Calculations on a neutral Y antisite on the Mg site in Y2MgN in P63/mmc (simulation box of 32 atoms) with r²SCAN+D3(BJ) yield an electronic density of states near the Fermi level (within about 0.4 eV) of 0.834 states/eV per atom.
With HSE06, we obtain for an O substitutional on N (next to 3 Hf and 3 Zr) in ZrHf3C3N in Cm (1 out of 6) an electronic density of states near the Fermi level (within about 0.4 eV) of 0.145 states/eV per atom.
Calculations on YZnGa2 in P4/mmm with r²SCAN+SOC yield an electronic density of states near the Fermi level (within about 0.4 eV) of 0.317 states/eV per atom.
Calculations on Ru3CoTa2 in R-3m with OFR2 yield an electronic density of states near the Fermi level (within about 0.4 eV) of 1.196 states/eV per atom.
With r2SCAN, we obtain for AgMgF4 in P21/c an electronic density of states near the Fermi level (within about 0.4 eV) of 0.301 states/eV per atom.
Calculations on a Hf substitutional on Ba (next to 2 Ag and 10 Ga) in Ga3AgBa2 in Fmmm (1 out of 8) with OFR2 yield an electronic density of states near the Fermi level (within about 0.4 eV) of 0.500 states/eV per atom.
With r2SCAN, we obtain for a Ta substitutional on Y in tetragonal yttrium disilicide (with 25% tantalum) an electronic density of states near the Fermi level (within about 0.4 eV) of 0.346 states/eV per atom.
Calculations on a neutral Mn vacancy defect in MnRaN3 in Cmcm (simulation box of 30 atoms) with PBEsol yield an electronic density of states near the Fermi level (within about 0.4 eV) of 0.373 states/eV per atom.
With PBEsol, we obtain for a Co substitutional on Ir (site 2 of 2) in Ir3Ru in I4/mmm (1 out of 24) an electronic density of states near the Fermi level (within about 0.4 eV) of 0.904 states/eV per atom, a spin polarization around the Fermi energy of -0.82 %, a total spin moment ms of the cell of 1.617 μB and a largest local spin magnetic moment μ_spin of 1.147 μB.
With HSE06, we obtain for an O substitutional on B in tetragonal dichromium boride (with 12.5% oxygen) an electronic density of states near the Fermi level (within about 0.4 eV) of 0.475 states/eV per atom.
With AM05, we obtain for a Hf substitutional on Zr in Ir3ZrB4 in P63/m (with 16.7% hafnium) an electronic density of states near the Fermi level (within about 0.4 eV) of 0.274 states/eV per atom.
With HSE06+D3(BJ), we obtain for a Ti substitutional on Hf in ordered Hf0.25Zr0.75S0.25Te1.75 in P3m1 (1 out of 4) an electronic density of states near the Fermi level (within about 0.4 eV) of 0.205 states/eV per atom.
Calculations on PdPt6V in P4/mmm with PBEsol yield an electronic density of states near the Fermi level (within about 0.4 eV) of 1.062 states/eV per atom.
Calculations on a S substitutional on N (site 1 of 5) in Nb4Ta3C2N5 in P3m1 (with 6.67% sulfur) with HSE06 yield an electronic density of states near the Fermi level (within about 0.4 eV) of 0.251 states/eV per atom.
Calculations on a Mo substitutional on Fe (next to 4 Fe and 8 Ni) in Ni2PdPt2Fe5 in P4mm (with 20% molybdenum) with LAK yield an electronic density of states near the Fermi level (within about 0.4 eV) of 0.615 states/eV per atom, a spin polarization around the Fermi energy of -43.76 %, a total spin moment ms of the cell of 15.21 μB and a largest local spin magnetic moment μ_spin of 3.292 μB.
With r2SCAN, we obtain for a neutral Zn antisite on the Rh site in GaZnRh4Sc2 in P4/mmm (simulation box of 32 atoms) an electronic density of states near the Fermi level (within about 0.4 eV) of 0.265 states/eV per atom.
With HSE06, we obtain for a neutral Co vacancy defect in CoTaSi in Pnma (simulation box of 24 atoms) an electronic density of states near the Fermi level (within about 0.4 eV) of 0.293 states/eV per atom.
Calculations on a neutral Ti vacancy defect (site 3 of 3) in Ti5TaC4Si2 in P-3m1 (simulation box of 48 atoms) with optB88-vdW yield an electronic density of states near the Fermi level (within about 0.4 eV) of 0.347 states/eV per atom.
With r²SCAN+rVV10, we obtain for a Bi substitutional on Mn in Ge2MnTe4 in R-3m (1 out of 4) an electronic density of states near the Fermi level (within about 0.4 eV) of 0.390 states/eV per atom, a spin polarization around the Fermi energy of 39.76 %, a total spin moment ms of the cell of 10.56 μB and a largest local spin magnetic moment μ_spin of 4.097 μB.
With PBEsol, we obtain for a neutral Pd vacancy (site 1 of 3) in Y2Pd4ZnSi3 in P-4m2 (30-atom cell) an electronic density of states near the Fermi level (within about 0.4 eV) of 0.514 states/eV per atom.
With PBEsol, we obtain for a neutral Al antisite on the Nb site (site 1 of 2) in Nb3Al4C6 in R-3m (simulation box of 52 atoms) an electronic density of states near the Fermi level (within about 0.4 eV) of 0.234 states/eV per atom.
Calculations on a Re substitutional on Cu in L21 AlCu2Ti (with 25% rhenium) with MN12-L yield an electronic density of states near the Fermi level (within about 0.4 eV) of 0.491 states/eV per atom.
Calculations on a neutral N interstitial in Zr3Hf2C2N3 in Cm (simulation box of 30 atoms) with PBEsol yield an electronic density of states near the Fermi level (within about 0.4 eV) of 0.253 states/eV per atom.
With LDA, we obtain for MgZrPdCu in F-43m an electronic density of states near the Fermi level (within about 0.4 eV) of 0.671 states/eV per atom.